Simulation summary

crystal  case  theory  remark  transition level above valence band (0/-1) [eV]  transition level below conduction band (0/-1) [eV]
baddeleyite-type HfO$_{2}$  vacancy on the oxygen sublattice complexed with carbon on the oxygen site, on the O site with 4 Hf neighbours at a mean 2.20 Å and the O site with 3 Hf neighbours at a mean 2.08 Å, net spin 0 μB at charge 0 and 1 μB at charge -1  HISS  this method missed its lab check  5.19  1.39